DFT results

AlBSb₂ (space group Pmma) was studied in revTPSS (remark: doubtful: it includes the strain energy of another functional's geometry), where its ΔHf equals 0.7 eV atom⁻¹.
Na₃SI (space group R3m) was studied in r2SCAN+D3(BJ), where its ΔHf equals -1.4 eV atom⁻¹.
WCoGe (space group P-62m) was studied in GGA-PBE, where its ΔHf equals 0.1 eV atom⁻¹.
In3Al2GaSb3As3 (space group Cm) was studied in GGA-PBE, where its ΔHf equals -0.2 eV atom⁻¹.
Li2MnFeO4 (space group I-4m2) was studied in GGA-PBEsol (remark: doubtful: it includes the strain energy of another functional's geometry), where its ΔHf equals -1.7 eV atom⁻¹.
ZrHfGe₂S₈ (space group P2) was studied in GGA-PBE, where its ΔHf equals -0.7 eV atom⁻¹.
Within vdW-DF-C09, LuScLa₂O₆ (space group Pm) (remark: doubtful: it includes the strain energy of another functional's geometry) is found to have a ΔHf of -3.7 eV atom⁻¹.
ordered Cd₀.₈Zn₀.₂Se (space group I4̄m2) was studied in r²SCAN, where its ΔHf equals -0.8 eV atom⁻¹.
Sc₂InN₃ (space group P3̄m1) was studied in GGA-PBEsol, where its ΔHf equals -1.3 eV atom⁻¹.
ordered CGe₁.₅Si₁.₅ (space group Cm) was studied in GGA-PBEsol, where its ΔHf equals 0.4 eV atom⁻¹.
Cr₃Li₂SeO₈ (space group R3̄m) was studied in GGA-PBEsol, where its ΔHf equals -1.8 eV atom⁻¹.
Within DFT-LDA, Ti3Mo3Al2C4 (space group P-3m1) (remark: doubtful: it includes the strain energy of another functional's geometry) is found to have a ΔHf of -0.6 eV atom⁻¹.
Within PET-OMat-S (machine-learned potential), ordered Sn₀.₅Ge₀.₅Se (space group Cm) is found to have a ΔHf of -0.3 eV atom⁻¹.
Rb3Na2Br5 (space group I4/mmm) was studied in r²SCAN, where its ΔHf equals -1.9 eV atom⁻¹.
Within PW91, HfTaTiSi6 (space group P2) (remark: doubtful: it includes the strain energy of another functional's geometry) is found to have a ΔHf of -0.5 eV atom⁻¹.
Within GGA-PBE, Ba₂OI₂ (space group Cmmm) is found to have a ΔHf of -2.1 eV atom⁻¹.